Calculated properties

At the GGA-PBE level, a neutral O vacancy (site 5 of 5) in LiHFePO5 in P-1 (36-atom cell, from the pure elements) (remark: not the ground state; doubtful) shows a formation energy of 4.4 eV. According to PBE+D3(BJ), a neutral H interstitial in BiSb3SeTe5 in Cm (30-atom cell, from the pure elements) (remark: doubtful) has a formation energy of 1.1 eV. According to MACE-MPA-0 (machine-learned potential), neutral V_Ag (8-fold site) in monoclinic Ag2Te (Ag-rich case, periodic cell with 24 atoms) has a formation energy of 0.0 eV. According to PET-OMat-S+D3(BJ) (machine-learned potential), neutral V_Se (next to 3 W) in WMoSe4 in P-6m2 (relative to the pure elements, supercell of 24 atoms) has a formation energy of 3.4 eV.